compound  case  theory  remark  initial-state Zn 1s core-level binding energy shift relative to the Zn average in the defect-free film [eV]  initial-state Zn 1s core-level binding energy shift relative to the same atom in the defect-free structure [eV]
amorphous In-Ga-Zn oxide (In:Ga:Zn = 5:1:6)  Zn atom (bonded to 5 O; 3.08 Å from the defect) at interstitial H (charge +1; as a hydroxyl; nearest metals Zn at 2.4 Å, In at 2.5 Å, In at 2.6 Å, In at 2.7 Å and In at 3.0 Å)  r2SCAN  not checked against measurements; a learned potential made the glass; the structure isn't a minimum in HSE06; without the cell's charged background, about 0.2 eV higher per unit of positive charge; with the core hole its sign may differ  -0.26  0.11
In-Zn-O in the amorphous phase (In:Zn at. ratio 2:1)  Zn atom (bonded to 4 O; 2.96 Å from the defect) at an O vacancy holding two H (charge +2; as one H on metal and a hydroxyl; the missing O was bonded to 1 In and 2 Zn; nearest metals Zn at 1.7 Å, In at 2.1 Å, Zn at 2.5 Å, In at 3.4 Å and In at 3.5 Å)  r2SCAN  not checked against measurements; a learned potential made the glass; without the cell's charged background, about 0.2 eV higher per unit of positive charge; with the core hole its sign may differ  0.47  -0.07
amorphous indium gallium zinc oxide with an atomic ratio of In:Ga:Zn = 2:1:3  Zn atom (bonded to 4 O; 3.54 Å from the defect) at an O vacancy (charge +2; the missing O was bonded to 1 Ga and 3 Zn; nearest metals Zn at 2.3 Å, Zn at 2.4 Å, Zn at 2.6 Å, Ga at 3.0 Å and Zn at 3.4 Å)  r2SCAN  not checked against measurements; a learned potential made the glass; without the cell's charged background, about 0.2 eV higher per unit of positive charge; with the core hole its sign may differ  0.10  -0.16
Ga-Zn-O in the amorphous phase (Ga:Zn at. ratio 1:2)  Zn atom (bonded to 4 O; 2.54 Å from the defect) at interstitial H (charge -1; as a hydroxyl; nearest metals Zn at 2.4 Å, Zn at 2.5 Å, Ga at 2.6 Å, Zn at 2.7 Å and Ga at 3.2 Å)  r2SCAN  not checked against measurements; a learned potential made the glass; the structure isn't a minimum in HSE06; metals trap two of the electrons, and in HSE06 such forms are almost never as stable as charge +1; includes a lasting rearrangement of the glass; without the cell's charged background, about 0.2 eV higher per unit of positive charge; with the core hole its sign may differ  -0.10  0.73
Ga-Zn-O in the amorphous phase (Ga:Zn at. ratio 1:5)  Zn atom (bonded to 4 O; 2.60 Å from the defect) at an O vacancy (charge 0; the missing O was bonded to 2 Ga and 1 Zn; nearest metals Ga at 1.3 Å, Ga at 1.5 Å, Zn at 2.6 Å, Zn at 3.1 Å and Zn at 3.1 Å)  r2SCAN  not checked against measurements; a learned potential made the glass; with the core hole its sign may differ  0.14  0.11
In-Zn-O in the amorphous phase (In:Zn at. ratio 1:2)  Zn atom (bonded to 4 O; 3.58 Å from the defect) at an O vacancy (charge 0; the missing O was bonded to 2 In and 1 Zn; nearest metals Zn at 1.6 Å, In at 1.7 Å, In at 1.8 Å, In at 3.3 Å and Zn at 3.6 Å)  r2SCAN  not checked against measurements; a learned potential made the glass; with the core hole its sign may differ  -0.15  0.06
amorphous Ga-Zn oxide (Ga:Zn = 1:1)  Zn atom (bonded to 4 O; 2.40 Å from the defect) at interstitial H (charge -1; as a hydroxyl; nearest metals Zn at 2.4 Å, Ga at 2.5 Å, Ga at 2.6 Å, Zn at 2.6 Å and Ga at 2.9 Å)  r2SCAN  not checked against measurements; a learned potential made the glass; metals trap two of the electrons; without the cell's charged background, about 0.2 eV higher per unit of positive charge; with the core hole its sign may differ  0.04  0.13
amorphous indium gallium zinc oxide with an atomic ratio of In:Ga:Zn = 2:1:1  Zn atom (bonded to 4 O; 2.62 Å from the defect) at interstitial H (charge -1; as a hydroxyl; nearest metals Zn at 2.6 Å, In at 2.7 Å, In at 3.0 Å, In at 3.1 Å and In at 3.1 Å)  r2SCAN  not checked against measurements; a learned potential made the glass; metals trap two of the electrons, and in HSE06 such forms are almost never as stable as charge +1; includes a lasting rearrangement of the glass; without the cell's charged background, about 0.2 eV higher per unit of positive charge; with the core hole its sign may differ  0.11  0.10
amorphous Ga-Zn oxide (Ga:Zn = 2:1)  Zn atom (bonded to 5 O; to 4 O without the defect; 3.10 Å from the defect) at interstitial H (charge -1; as a hydroxyl; nearest metals Ga at 2.2 Å, Ga at 2.2 Å, Zn at 2.4 Å, Ga at 2.9 Å and Ga at 3.1 Å)  r2SCAN  not checked against measurements; a learned potential made the glass; metals trap two of the electrons; without the cell's charged background, about 0.2 eV higher per unit of positive charge; with the core hole its sign may differ  -0.18  0.09
amorphous In-Ga-Zn oxide (In:Ga:Zn = 1:4:1)  Zn atom (bonded to 5 O; 3.93 Å from the defect) at interstitial H (charge +1; as a hydroxyl; nearest metals Zn at 2.5 Å, Ga at 2.5 Å, Ga at 2.6 Å, Zn at 2.6 Å and Ga at 2.7 Å)  r2SCAN  not checked against measurements; a learned potential made the glass; without the cell's charged background, about 0.2 eV higher per unit of positive charge; with the core hole its sign may differ  0.37  0.07
amorphous InGaZnO₄  Zn atom (bonded to 4 O; 2.82 Å from the defect) at interstitial H (charge +1; as a hydroxyl; nearest metals Zn at 2.6 Å, In at 2.6 Å, Ga at 2.6 Å, In at 2.7 Å and Zn at 2.8 Å)  r2SCAN  not checked against measurements; a learned potential made the glass; includes a lasting rearrangement of the glass; without the cell's charged background, about 0.2 eV higher per unit of positive charge; with the core hole its sign may differ  -0.24  -0.19
In-Zn-O in the amorphous phase (In:Zn at. ratio 1:3)  Zn atom (neighbours O at 1.97, 2.00 and 2.09 Å; H at 1.67 Å; nearest metal Zn at 2.88 Å; 1.67 Å from the defect) at an O vacancy with one H 2.2 Å away (charge -1; as H on metal; the missing O was bonded to 1 In and 3 Zn; the metals nearest to the vacant site are Zn at 1.6 Å, In at 1.9 Å, Zn at 2.1 Å, Zn at 2.2 Å and Zn at 3.2 Å)  r2SCAN  not checked against measurements; a learned potential made the glass; the structure isn't a minimum in HSE06; it may ionize in a larger cell; metals trap two of the electrons, and in HSE06 such forms are almost never as stable as charge +1; without the cell's charged background, about 0.2 eV higher per unit of positive charge; with the core hole its sign may differ  0.69  0.39
amorphous In-Zn oxide (In:Zn = 1:1)  Zn atom (bonded to 4 O; 3.18 Å from the defect) at an O vacancy (charge +2; the missing O was bonded to 4 In; nearest metals In at 2.2 Å, In at 2.3 Å, In at 2.4 Å, In at 2.8 Å and Zn at 3.2 Å)  r2SCAN  not checked against measurements; a learned potential made the glass; without the cell's charged background, about 0.2 eV higher per unit of positive charge; with the core hole its sign may differ  -0.32  0.03
amorphous indium gallium zinc oxide with an atomic ratio of In:Ga:Zn = 1:3:6  Zn atom (neighbours O at 1.90, 1.90 and 2.00 Å; H at 1.63 Å; nearest metal Zn at 2.82 Å; 1.63 Å from the defect) at interstitial H (charge -1; as H on metal; nearest metals Zn at 1.6 Å, Zn at 1.7 Å, Zn at 2.8 Å, Zn at 2.8 Å and Ga at 2.9 Å)  r2SCAN  not checked against measurements; a learned potential made the glass; usually not the lowest form at this charge; includes a lasting rearrangement of the glass; without the cell's charged background, about 0.2 eV higher per unit of positive charge; with the core hole its sign may differ  0.07  -0.60
amorphous indium gallium zinc oxide with an atomic ratio of In:Ga:Zn = 1:1:4  Zn atom (bonded to 3 O; to 4 O without the defect; 1.90 Å from the defect) at an O vacancy (charge 0; the missing O was bonded to 4 Zn; nearest metals Zn at 1.6 Å, Zn at 1.9 Å, Zn at 1.9 Å, Zn at 3.0 Å and In at 3.6 Å)  r2SCAN  not checked against measurements; a learned potential made the glass; with the core hole its sign may differ  0.55  0.47
amorphous indium gallium zinc oxide with an atomic ratio of In:Ga:Zn = 3:2:1  Zn atom (bonded to 4 O; 2.54 Å from the defect) at interstitial H (charge -1; as a hydroxyl; nearest metals Ga at 2.4 Å, Ga at 2.5 Å, Zn at 2.5 Å, In at 2.7 Å and In at 2.7 Å)  r2SCAN  not checked against measurements; a learned potential made the glass; it may ionize in a larger cell; metals trap two of the electrons, and in HSE06 such forms are almost never as stable as charge +1; without the cell's charged background, about 0.2 eV higher per unit of positive charge; with the core hole its sign may differ  -0.09  0.64
Ga-Zn-O in the amorphous phase (Ga:Zn at. ratio 5:1)  Zn atom (bonded to 4 O; 3.53 Å from the defect) at an O vacancy holding two H (charge 0; as two H on metals; the missing O was bonded to 3 Ga; nearest metals Ga at 1.7 Å, Ga at 1.9 Å, Ga at 2.3 Å, Ga at 3.3 Å and Ga at 3.4 Å)  r2SCAN  not checked against measurements; a learned potential made the glass; with the core hole its sign may differ  0.37  0.03
In-Zn-O in the amorphous phase (In:Zn at. ratio 1:5)  Zn atom (bonded to 5 O; to 4 O without the defect; 3.63 Å from the defect) at an O vacancy (charge +2; the missing O was bonded to 4 Zn; nearest metals Zn at 2.1 Å, Zn at 2.4 Å, Zn at 2.5 Å, Zn at 3.1 Å and Zn at 3.2 Å)  r2SCAN  not checked against measurements; a learned potential made the glass; includes a lasting rearrangement of the glass; without the cell's charged background, about 0.2 eV higher per unit of positive charge; with the core hole its sign may differ  -0.09  -0.08
amorphous indium gallium zinc oxide with an atomic ratio of In:Ga:Zn = 1:3:2  Zn atom (bonded to 4 O; 2.63 Å from the defect) at interstitial H (charge +1; as a hydroxyl; nearest metals Zn at 2.2 Å, Zn at 2.4 Å, In at 2.6 Å, Zn at 2.6 Å and Ga at 2.9 Å)  r2SCAN  not checked against measurements; a learned potential made the glass; without the cell's charged background, about 0.2 eV higher per unit of positive charge; with the core hole its sign may differ  0.46  0.08
amorphous indium gallium zinc oxide with an atomic ratio of In:Ga:Zn = 3:1:1  Zn atom (with a share of the trapped electrons; neighbours O at 2.00, 2.02 and 2.07 Å; nearest metal In at 2.60 Å; 4.19 Å from the defect) at interstitial H (charge -1; as a hydroxyl; nearest metals Zn at 2.4 Å, In at 2.6 Å, Ga at 2.6 Å, In at 2.7 Å and In at 2.9 Å)  r2SCAN  not checked against measurements; a learned potential made the glass; metals trap two of the electrons, and in HSE06 such forms are almost never as stable as charge +1; includes a lasting rearrangement of the glass; without the cell's charged background, about 0.2 eV higher per unit of positive charge; with the core hole its sign may differ  0.74  0.64
amorphous indium gallium zinc oxide with an atomic ratio of In:Ga:Zn = 2:3:1  Zn atom (bonded to 4 O; 3.43 Å from the defect) at interstitial H (charge -1; as a hydroxyl; nearest metals Ga at 2.3 Å, In at 2.7 Å, In at 2.8 Å, In at 3.1 Å and Ga at 3.2 Å)  r2SCAN  not checked against measurements; a learned potential made the glass; it may ionize in a larger cell; metals trap two of the electrons, and in HSE06 such forms are almost never as stable as charge +1; without the cell's charged background, about 0.2 eV higher per unit of positive charge; with the core hole its sign may differ  -0.01  0.00
amorphous indium gallium zinc oxide with an atomic ratio of In:Ga:Zn = 1:2:1  Zn atom (bonded to 4 O and 1 H; to 6 O without the defect; 1.79 Å from the defect) at an O vacancy with one H 3.3 Å away (charge -1; as H on metal; the missing O was bonded to 2 Ga and 1 Zn; the metals nearest to the vacant site are In at 1.5 Å, Ga at 1.8 Å, Zn at 2.1 Å, In at 3.2 Å and Ga at 3.3 Å)  r2SCAN  not checked against measurements; a learned potential made the glass; metals trap two of the electrons, and in HSE06 such forms are almost never as stable as charge +1; without the cell's charged background, about 0.2 eV higher per unit of positive charge; with the core hole its sign may differ  0.08  0.07
amorphous indium gallium zinc oxide with an atomic ratio of In:Ga:Zn = 1:1:2  Zn atom (neighbours O at 1.93, 1.97 and 2.01 Å; H at 1.65 Å; nearest metal Zn at 2.77 Å; 1.65 Å from the defect) at interstitial H (charge -1; as H on metal; nearest metals Zn at 1.6 Å, Ga at 1.7 Å, Ga at 3.5 Å, In at 3.5 Å and In at 3.6 Å)  r2SCAN  not checked against measurements; a learned potential made the glass; usually not the lowest form at this charge; without the cell's charged background, about 0.2 eV higher per unit of positive charge; with the core hole its sign may differ  0.15  -0.07
amorphous indium gallium zinc oxide with an atomic ratio of In:Ga:Zn = 4:2:3  Zn atom (bonded to 4 O; 3.10 Å from the defect) at an O vacancy with one H 3.7 Å away (charge -1; as H on metal; the missing O was bonded to 1 In, 1 Ga and 2 Zn; the metals nearest to the vacant site are Zn at 1.6 Å, In at 2.0 Å, In at 2.2 Å, Zn at 2.3 Å and Ga at 3.0 Å)  r2SCAN  not checked against measurements; a learned potential made the glass; it may ionize in a larger cell; metals trap two of the electrons, and in HSE06 such forms are almost never as stable as charge +1; without the cell's charged background, about 0.2 eV higher per unit of positive charge; with the core hole its sign may differ  -0.15  -0.22